With rev-vdW-DF2, we obtain for Zr(N(CH3)2)2 adsorbed on Al-terminated D023-ZrAl3(110) a minimum adsorbate–surface Zr–Al distance of 2.72 angstrom, a minimum adsorbate–surface N–Al distance of 2.03 angstrom, a maximum Zr–N bond distance in the adsorbate of 2.27 angstrom, a maximum C–N bond distance in the adsorbate of 1.48 angstrom and a Zr–C bond length in the adsorbate of 2.78 angstrom.